DFT results

CoCu2Al2(110) surface [I4mm], thickness t = 6.3 Å by HISS (remark: doubtful) → degree of spin polarisation around E_F 17.64 %
Sc3ZrCo8 [R3m], neutral Sc vacancy (next to 12 Co, 3 Sc and 1 Zr), 36-atom cell by DFT-HSE06 → degree of spin polarisation around E_F 1.47 %, net spin magnetization integrated over the cell 28.97 Bohr magnetons, maximum spin magnetic moment on a single atom 1.919 Bohr magnetons
Fe3O4 [Amm2], calcium-on-iron substitution (site 1 of 2), 1 out of 18 by DFT-HSE06 → degree of spin polarisation around E_F -33.01 %, net spin magnetization integrated over the cell 4 Bohr magnetons, maximum spin magnetic moment on a single atom 4.109 Bohr magnetons
HfCoAl2 [P4/mmm], zirconium-on-hafnium substitution, 1 out of 8 by DFT-r2SCAN (remark: doubtful) → degree of spin polarisation around E_F -14.70 %, net spin magnetization integrated over the cell 6.664 Bohr magnetons
Eu2PBr(10-10) surface [R-3m], thickness t = 6.1 Å by DFT-PBEsol → degree of spin polarisation around E_F 99.58 %, maximum spin magnetic moment on a single atom 6.836 Bohr magnetons
TaCo2Al [Fm-3m] by DFT-PBEsol (remark: doubtful) → degree of spin polarisation around E_F -5.75 %
Fe2PtPd(110) surface [P4/mmm], thickness t = 3.8 Å by DFT-PBEsol → degree of spin polarisation around E_F -60.95 %, maximum spin magnetic moment on a single atom 3.088 Bohr magnetons
CrCo4Ga3 [P4/mmm], tin-on-gallium substitution (14-fold site), 16.7% Sn-doped by DFT-PBEsol (remark: doubtful: the average over energy may be far from the value at the Fermi level itself, and can even change the other way) → degree of spin polarisation around E_F 37.63 %
Co5Cu2 [C2/m] by DFT-HSE06 (remark: doubtful: the run may have ended in a false, metastable or unconverged electronic or spin state) → degree of spin polarisation around E_F -21.15 %
TiWNiCu [P4mm], zirconium-on-titanium substitution, 25% Zr-doped by DFT-PBEsol → degree of spin polarisation around E_F 0.85 %
IrPt7Ni2 [Cm] by DFT-PBEsol → degree of spin polarisation around E_F -16.03 %, maximum spin magnetic moment on a single atom 0.722 Bohr magnetons, mixing enthalpy with respect to R-3m Ir4Ni and R-3m Pt4Ni 26.14 meV per atom
VRu2Si [P4/mmm], chromium-on-vanadium substitution, 1 out of 8 by r2SCAN+rVV10 → degree of spin polarisation around E_F 68.93 %, maximum spin magnetic moment on a single atom 3.009 Bohr magnetons
WMoPt4, (110) thin film, ca. 8 Å thick, outermost molybdenum exchanged for iron by DFT-PBEsol → degree of spin polarisation around E_F -1.37 %, maximum spin magnetic moment on a single atom 2.955 Bohr magnetons
VSnS4(110) surface [Imma], thickness t = 9.8 Å by TM (remark: doubtful) → degree of spin polarisation around E_F 56.40 %
TiCo5Al4 [P4/mmm], neutral Ti-on-Al antisite (next to 5 Al, 8 Co and 1 Ti), 40-atom cell by DFT-r2SCAN (remark: doubtful) → degree of spin polarisation around E_F 44.07 %
Co2NiCu(11-20) surface [P3m1], thickness t = 7.4 Å by DFT-PBEsol (remark: doubtful) → degree of spin polarisation around E_F -71.45 %
CrIr [P-6m2], (11-20) surface, 4.0 Å film by r2SCAN+rVV10 (remark: doubtful) → degree of spin polarisation around E_F 73.07 %
Ba2TiRuO6 [Fm-3m] by DFT-PBEsol → degree of spin polarisation around E_F -36.39 %, isotropic shear modulus μ (Hill approximation) 105.5 GPa, Young's modulus (Voigt–Reuss–Hill average) 266.0 GPa, single-crystal elastic constant C11 326.4 GPa, single-crystal elastic constant C12 114.3 GPa, single-crystal elastic constant C44 105.2 GPa
K2IrO4(001) surface [C2/m], thickness t = 17.4 Å by DFT (LDA) (remark: doubtful: the smearing may have much effect on the result) → degree of spin polarisation around E_F 69.40 %, maximum spin magnetic moment on a single atom 0.371 Bohr magnetons
Fe3Pt4Ni2(100) surface [C2/m], thickness t = 7.8 Å by DFT-HSE06 (remark: doubtful) → degree of spin polarisation around E_F -7.03 %
Ni2Cu(001) surface [I41/amd], thickness t = 10.5 Å by DFT-PBEsol (remark: doubtful) → degree of spin polarisation around E_F -71.73 %
MnGaGe(100) surface [I4/mmm], thickness t = 7.8 Å by DFT-r2SCAN (remark: doubtful) → degree of spin polarisation around E_F -24.32 %
Ca2FeO3Br [P4/nmm] by r2SCAN+D3(BJ) (remark: not the ground state; doubtful: differences from other cells or methods may come from unequal k-meshes, smearings or other settings) → degree of spin polarisation around E_F -54.83 %
cubic perovskite BaNbO3 [Pm-3m], molybdenum-on-niobium substitution, 1 out of 8 by mBEEF (remark: doubtful) → degree of spin polarisation around E_F -30.78 %, net spin magnetization integrated over the cell 0.421 Bohr magnetons
Ti4Rh3Co [P4/mmm] by r2SCAN+rVV10 (remark: doubtful) → degree of spin polarisation around E_F 11.03 %
CaPdMnGe2(100) surface [I-4m2], thickness t = 8.3 Å by MS0 (remark: doubtful) → degree of spin polarisation around E_F -12.72 %
TiGaF6 [R-3] by DFT-r2SCAN → degree of spin polarisation around E_F 100 %, maximum spin magnetic moment on a single atom 0.791 Bohr magnetons
MnFe2Al3(101) surface [P4/mmm], thickness t = 8.1 Å by DFT-PBEsol (remark: doubtful) → degree of spin polarisation around E_F -46.13 %
Mg3Sc4Rh [P4/mmm] by r2SCAN+D3(BJ)-ATM (remark: doubtful) → degree of spin polarisation around E_F 17.72 %
Co3Cu [P-6m2], Al substituting for Co (site 2 of 4), 16.7% Al by optB86b-vdW (remark: doubtful) → degree of spin polarisation around E_F -30.11 %, net spin magnetization integrated over the cell 5.194 Bohr magnetons
CuAl2O4 spinel, rhenium-on-aluminum substitution, 1 out of 8 by DFT-PBEsol → degree of spin polarisation around E_F -6.31 %
Ba3Hf2VO9 [P-3m1], neutral oxygen monovacancy (next to 2 Hf), supercell size: 30 atoms by DFT-PBEsol → degree of spin polarisation around E_F 92.54 %, net spin magnetization integrated over the cell 3.997 Bohr magnetons, maximum spin magnetic moment on a single atom 1.183 Bohr magnetons